Simulation summary

crystal; symmetry; theory; formation energy [eV atom⁻¹]; expt.
C30H32N2; P-1; r²SCAN+rVV10; -0.03; -
Cs2PdBrCl5; I4mm; r²SCAN+rVV10; -1.47; -
glauberite (sodium calcium sulfate); -; r2SCAN meta-GGA; -2.16; -
LiCe2MnS5; Cmc21; r2SCAN meta-GGA; -1.88; -
lithium tin trichloride (LiSnCl3); R3c; r²SCAN+rVV10; -1.56; -
InTa2Se2S2; Imm2; r2SCAN meta-GGA; -0.98; -
YBi2TaO8; Cmmm; r2SCAN meta-GGA; -2.21; -
ZnS; R3m; r2SCAN meta-GGA; -0.98; ZnS (phase not stated): formation enthalpy -206 kJ/mol (298 K)
Rb3Cu2VCl9; P-3m1; r²SCAN+U+rVV10; -1.57; -
Hf2BiP; P63/mmc; r2SCAN meta-GGA; -0.91; -
Ce5Mn2B6; R-3m; r2SCAN meta-GGA; -0.44; -
YMg5Pt6; P2/m; r2SCAN meta-GGA; -0.94; -
Ba4Ni3CoS8; Amm2; r2SCAN meta-GGA; -1.43; -
LaYSc; P4/nmm; r2SCAN meta-GGA; 0.05; -
TaNbGaC; P-3m1; r2SCAN meta-GGA; -0.59; -
Mg2RuIn; Imm2; r2SCAN meta-GGA; -0.12; -